Calculated properties

compound & symmetry & case & method & remark & isotropic hyperfine coupling constant of ¹⁷⁷Hf [MHz] & ¹⁷⁷Hf anisotropic hyperfine parameter b (A∥ = a + 2b) [MHz] \\
\hline
HfO2 & Pca21 & Al on Hf's site next to Ta on Hf's site, charge -1, spin 1/2, about C1 symmetry, nucleus: Hf with 7 O at 2.02 to 2.28 Å, 3.42 Å from the atom with the most spin & PBEsol on HSE06 geometries & hardly checked against measurements for such a metal; the electron may be partly the host's own; the isotropic part lacks core polarization & 15.2 & 0.48 \\
ordered Hf$_{0.5}$Zr$_{0.5}$O$_2$ & Pc & Sr$_{\mathrm{Hf}}$, polar orthorhombic phase, Hf and Zr in alternate (001) planes, charge -1, spin 1/2, about C1 symmetry, nucleus: Hf with 7 O at 2.04 to 2.25 Å, 3.15 Å from the atom with the most spin & r2SCAN on HSE06 geometries & this charge is never the stable one; the isotropic part lacks core polarization & -6.63 & -0.29 \\